DFT results

Si2Cl6 adsorption complex on OH-covered amorphous HfO2, with 6.7 OH groups/nm², coverage 0.84 per nm², intact | r2SCAN+rVV10 (remark: one small patch, and a learned potential made the glass; at best metastable, as a reacted form is lower in r2SCAN+rVV10) | adsorbate charge state from Bader charge analysis (net charge, electron gain negative) 0.08 e | adsorption-induced vacuum level shift 1.46 eV
polar orthorhombic (Pca21) Hf0.5Zr0.5O2 with Gd on 12.5% of the cation sites and compensating vacancies on 3.12% of the O sites, (111) film at +2% biaxial strain, one quasi-random Hf14Zr14Gd4O62 cell, single domain, axis 1 the long one and 3 along the polarization as counted from fluorite | r2SCAN+rVV10 (remark: not checked against measurements; the polar phase is strongly distorted) | e31 piezoelectric coefficient -0.79 C m⁻² | e32 piezoelectric coefficient -1.54 C m⁻² | e15 piezoelectric coefficient 0.01 C m⁻² | e24 piezoelectric coefficient 0.99 C m⁻²
H-free amorphous silicon oxycarbide with 9 at.% C (Si42C10O64 model), one N2 molecule, at one cell's bottleneck, in a ring of 7 Si and 7 O atoms, centred 2.31 Å from the nearest atom of the undisturbed glass, closest contact N to O 2.52 Å | r2SCAN+rVV10 (remark: the glass is a bond-switching model; for the intact gas, which may also react with the glass) | distance covered in the barrier-crossing hop 9.7 Å | max. net displacement of a matrix atom in the diffusion jump 0.0 Å | migration energy Em for that individual jump from its shallower side, computed with coarser settings 1.06 eV | diffusion barrier of that individual hop from its more stable site, with coarser settings 1.07 eV
SiClN(CH3)2* → N(CH3)2* + SiCl* step on Si-terminated RhSi(011), MnP prototype, with b < a < c | optB88-vdW//rev-vdW-DF2 (remark: the same calculation in rev-vdW-DF2 missed its lab check) | Ea from the adsorbed reactant 0.60 eV
α-cristobalite SiO2(101) with 4.9 single silanols per nm², reaction O-Ta(NMe2)4* + H2O → O-Ta(NMe2)3(OH)* + HNMe2 (co-reactant's ligand exchange; following O-H* + Ta(NMe2)5 → O-Ta(NMe2)4* + HNMe2; the grafted Ta is bonded to one O of the surface), 1.63 nm² cell | RPBE//r2SCAN+rVV10 (remark: not checked against measurements) | binding energy before reaction (negative if bound) -0.34 eV | reaction energy from separated reactants to separated products -0.89 eV | best-site reaction energy including product desorption, from separated reactants to separated products (best of the sites found) -1.23 eV | reaction energy ΔE, separated reactants → adsorbed products (before desorption) -0.89 eV | desorption energy of the volatile product 0.00 eV
reaction Ni(CH2CHCH2)(Cp)* → Ni(cyclo[CCHCHCHCH])(CH2CHCH2)* + H* on Al/Ni-terminated NiAl(110) precovered with 0.6 Ni(Cp) per nm², 1.64 nm² cell | r2SCAN+rVV10//rev-vdW-DF2 (remark: this method puts whole depositions too far uphill) | energy of reaction with all species adsorbed separately -1.01 eV
low-density a-InGaZnO4 (ρ = 4.75 g/cm³), Ga atom (bonded to 5 O; to 4 O without the defect; 3.38 Å from the defect) at interstitial H (charge -1; as H on metal; nearest metals In at 1.7 Å, Zn at 3.2 Å, Ga at 3.4 Å, Ga at 3.7 Å and Zn at 3.8 Å) | HSE06 on r2SCAN geometries (remark: such values missed their lab check; a learned potential made the glass; usually not the lowest form at this charge) | ⁷¹Ga NMR quadrupolar coupling parameter C_Q 30.7 MHz
gas-phase reaction ReO3(OiPr) → ReO3H + Me2CO | PBE0-D3(BJ) (remark: not checked against measurements) | one-step enthalpy of the transition state relative to the reactants at 298 K 205.9 kJ/mol | Δ‡S (one step, 298 K, 1 bar) -12 J/(mol K)
substitutional Zn at a top-layer Si site of the Si-terminated Mo3Si(110) surface | RPBE on rescaled rev-vdW-DF2 geometries (remark: the same calculation in rev-vdW-DF2 missed its lab check on pure metals) | E_sub (Zn replacing Si, solid Zn and Si as references) 1.08 eV | seg. energy (ref. like site at depth 3.2 Å, negative favors this site) -0.08 eV
layered hexagonal (held flat) GaN with Er on 25% of the cation sites, stress-free, one quasi-random Ga36Er12N48 cell | HSE06 on r2SCAN+rVV10 geometries (remark: not checked against measurements; 4f levels left out) | E_VBM − E_VBM(wurtzite), aligned at the anions 0.78 eV | conduction-band offset relative to the wurtzite phase, aligned at the anions -0.12 eV
amorphous multicomponent oxide with In, Ga and Zn cations in a mole ratio of 1:1:2, In atom (with a share of the trapped electrons; neighbours O at 2.14, 2.15 and 2.26 Å; nearest metal Zn at 2.53 Å; 2.33 Å from the defect) at an O vacancy holding one H (charge -1; as H on metal; the missing O was bonded to 1 In, 1 Ga and 2 Zn; nearest metals Zn at 2.1 Å, In at 2.3 Å, Zn at 2.3 Å, Ga at 2.5 Å and Ga at 3.4 Å) | DFT (r2SCAN) (remark: not checked against measurements; a learned potential made the glass; metals trap two of the electrons, and in HSE06 such forms are almost never as stable as charge +1; includes a lasting rearrangement of the glass; without the cell's charged background, about 0.2 eV higher per unit of positive charge; with the core hole its sign may differ) | In 1s BE shift (initial state only) vs. mean In BE of the defect-free film 0.32 eV | In 1s BE shift (initial state only, same atom, defective minus pristine) -0.14 eV
rocksalt SrO/BaO (110) superlattice, 2 and 1 cation planes in turn, stress-free, space group Immm | HSE06 on r2SCAN+rVV10 geometries (remark: not checked against measurements) | calculated bandgap 3.9 eV
an isolated pair of neutral Ti and Cs atoms, lowest electronic state found, spin-unrestricted | scalar-relativistic r2SCAN | excess of α over β electrons at an interatomic distance of 1.4 Å 5 | excess of α over β electrons at an interatomic distance of 1.5 Å 5 | excess of α over β electrons at an interatomic distance of 1.6 Å 3 | excess of α over β electrons at an interatomic distance of 1.8 Å 3 | excess of α over β electrons at an interatomic distance of 2 Å 3 | excess of α over β electrons at an interatomic distance of 2.2 Å 3
H_i near the a-HfO2/a-InGa3Zn2O8 interface, 0.6 Å into the amorphous InGa3Zn2O8 from interface 2, bonded to 1 O at charge +1, bonded to 1 Ga + 1 Hf at charge -1 | HISS (remark: one site in one model; a metastable level in HSE06; the same calculation in HSE06 missed its lab check) | thermodynamic charge-state transition energy (0/-1) measured from the valence band top of amorphous InGa3Zn2O8 1.68 eV
O_i near the a-HfO2/a-InGaZn4O7 interface, 1.2 Å into the amorphous HfO2 from interface 1, bonded to 2 O at charge +2, bonded to 2 Hf + 1 Zn at charge -2 | DFT (r2SCAN) (remark: one site in one model; the defect moves or rebonds away from this site; the same calculation in HSE06 missed its lab check) | U_eff = E(q+1) + E(q−1) − 2E(q) at q = 0 1.30 eV
O-O dimer formed by self-trapped holes (peroxide, defect charge +2) in an amorphous oxide with cation ratio In:Ga:Zn = 3:1:2, on atoms within a few Å of an O site at the top of the valence band, originally bonded to Zn at 1.93 Å, Zn at 1.95 Å, Zn at 2.12 Å, In at 2.22 Å | HISS (remark: a learned potential made the glass; not checked against measurements, and a related check on crystals missed; one site in one model) | (2+/0) defect level below the bottom of the conduction band 1.81 eV | (2+/0) defect level above the top of the valence band 1.28 eV
gas-phase reaction BH2(NEt2) → BH2(NHEt) + C2H4 | CCSD(T)//PBE0-D3(BJ) (remark: not checked against measurements) | ΔH_298K for the reaction 76.3 kJ/mol
beta-molybdenum disilicide in P6_222, No. 180, P interstitial defect | r2SCAN with HSE06 band edges + a hydrogenic model with r2SCAN's band mass (remark: an unsure finite-size correction; a lower state may be missing; this method missed its lab check) | acceptor ionization energy (0/-) 0.00 eV | (0/-) defect level below the bottom of the conduction band 0.54 eV
amorphous Hf2Si2O5N2, reaction Hf-O + HF → Hf-F + H-O of one molecule with one Hf-O bond, at one 1.89 Å bond picked as typical, with the attacked Hf bonded to 3 O and 2 N, and the leaving O to 1 Si and 1 Hf at an angle of 157° to the bond, in the product | r2SCAN+rVV10 (remark: a learned potential made the glass; the attacked bond doesn't fully break) | distance between the attacked Hf and the leaving O 2.08 Å | distance from the molecule-derived F to the attacked Hf site 1.97 Å | F(molecule)–H(transferred) distance 3.36 Å | leaving O–transferred H separation 0.99 Å
hydroxylated monoclinic ZrO2(-111), with 4.5 bridging OH per nm², reaction O-H* + HfCl4 → O-HfCl3* + HCl at a full inhibitor layer of bis(dimethylamino)dimethylsilane (bound by SiMe2(NMe2)2 + H* → SiC4H12N* + C2H7N; 2.3 per nm²), less one molecule per cell,, 1.33 nm² cell, gas at 10 Pa | transition-state theory on ωB97M-V//r2SCAN+rVV10 (remark: not checked against measurements; with estimated vibrations) | log10(net TOF / s⁻¹) at 150 °C, without competing reactions -2.2 | log10(net TOF / s⁻¹) at 250 °C, without competing reactions 0.7 | log10(net TOF / s⁻¹) at 350 °C, without competing reactions 2.7
NbRh in P2/m, r2SCAN structure, axes b < a < c | DFT (PBEsol) (remark: the lattice has imaginary phonons at 295 K in one or more functionals) | vF (Fermi-surface average) 4.54 ×10⁵ m/s
clean Si(001)-(2×1), reaction NH3(g) → NH2* + H* (dissociative adsorption) at the two atoms of one dimer (bare Ge and bare Ge), 2.36 nm² cell | r2SCAN+rVV10 (remark: not checked against measurements; the adsorbed state is at another site) | binding energy before reaction (negative if bound) -1.62 eV
an isolated pair of neutral Au and Bi atoms, lowest electronic state found, classical scattering by the repulsive part of the potential, by centre-of-mass energy | scalar-relativistic ωB97M-V (remark: not checked against measurements) | transport cross-section σtr at E = 100 eV 6.25 Å² | transport cross-section σtr at E = 300 eV 4.20 Å² | transport cross-section σtr at E = 1000 eV 2.48 Å² | transport cross-section σtr at E = 3000 eV 1.43 Å²
isolated neutral B–Zn atom pair, lowest electronic state found, positive if the Zn end is positive | scalar-relativistic r2SCAN | dipole moment at R = 0.8 Å 0.47 D | dipole moment at R = 0.9 Å 0.61 D | dipole moment at R = 1 Å 0.80 D | dipole moment at R = 1.1 Å 1.02 D | dipole moment at R = 1.2 Å 1.27 D | dipole moment at R = 1.3 Å 1.51 D
antipolar Pbca-ZrO2 with 6.25% of the host cations replaced by boron and 1.56% of the oxygen sites left vacant to compensate, stress-free, one quasi-random Zr30B2O63 cell | HSE06 on r2SCAN+rVV10 geometries (remark: not checked against measurements) | energy difference from the polar Pca2_1 phase, E − E(Pca2_1) -2.0 meV per formula unit
clean Co(0001) surface, inhibitor layer of butylphosphonic acid (bound by BuPO3H2 → PC4H10O3* + ½ H2), 1.47 nm² cell | r2SCAN+rVV10 (remark: this method missed its lab check on layers' densities and losses) | reaction energy per additional molecule on increasing the coverage from 4.1 to 4.8 nm⁻² -1.75 eV | reaction energy per additional molecule on increasing the coverage from 4.8 to 5.4 nm⁻² -1.69 eV | reaction energy per additional molecule on increasing the coverage from 5.4 to 6.1 nm⁻² 1.50 eV
ordered Ga0.125Al0.875N in Cm, No. 8, As-for-Al substitution, an ordered alloy, on the 2a site with 4 N neighbours at a mean 1.90 Å, in the growth that favours it most, with chemical potentials relative to the elements of -0.64 eV for As and -2.23 eV for Al | r2SCAN with HSE06 band edges (remark: not checked against measurements) | formation energy in the +2 charge state with the Fermi level at the valence band maximum -1.25 eV | formation energy in the +1 charge state with the Fermi level at the valence band maximum 2.05 eV | formation energy in the 0 charge state with the Fermi level at the valence band maximum 5.03 eV | formation energy in the -1 charge state with the Fermi level at the valence band maximum 9.57 eV | formation energy in the -2 charge state with the Fermi level at the valence band maximum 14.16 eV | formation energy (EF = Eg/2) 3.98 eV
Rh/1H-MoSe2 monolayer with one upper-face Se monovacancy (one Rh atom, no substrate), where it lands from above, in a periodic sheet of 80 atoms | r2SCAN+rVV10 | highest occupied molecular orbital (HOMO) energy with respect to the vacuum on the atom's side of the sheet -5.33 eV | lowest unoccupied level relative to vacuum on the atom side -4.77 eV
germanium-doped rocksalt Al0.75Sc0.25N, dopant site fraction 12.5%, compensating cation-vacancy site fraction 4.17%, stress-free, one quasi-random Al28Sc12Ge6N48 cell | DFT (r2SCAN) (remark: the same calculation in r2SCAN+rVV10 missed its lab check) | energy referenced to the wurtzite polymorph 227.3 meV per formula unit
gallium arsenide, Al interstitial defect | DFT (r2SCAN) (remark: the guest may have taken a host atom's site) | d_min(Al–As), q = +1 2.41 Å
surface-bound Si2Cl6 on silicon-terminated NiSi2(111) | r2SCAN+rVV10//rev-vdW-DF2 (remark: the same calculation in rev-vdW-DF2 missed its lab check on binding energies) | G_ads (harmonic), 10 Pa, 200 °C 0.80 eV | G_ads (harmonic), 10 Pa, 300 °C 1.06 eV | G_ads (harmonic), 10 Pa, 400 °C 1.32 eV
gaseous SeH(SiMe3), name: hydrido(trimethylsilyl)selenium | PBE0-D3(BJ)//ωB97X-D3(BJ) (remark: not checked against measurements) | ionisation energy (vertical) 8.67 eV | AIE 8.43 eV